crystal & system & method & remark & elastic constant C11 [GPa] & elastic constant C12 [GPa] & elastic constant C13 [GPa] & elastic constant C33 [GPa] & elastic constant C44 [GPa] \\
\hline
Ca/Sn co-substituted wurtzite AlN with cation-site fractions of 25% Ca and 25% Sn & zero stress, one Al$_{24}$Ca$_{12}$Sn$_{12}$N$_{48}$ special quasirandom structure (SQS), single-domain & HSE06 & not checked against measurements & 240 & 110 & 98 & 222 & 71 \\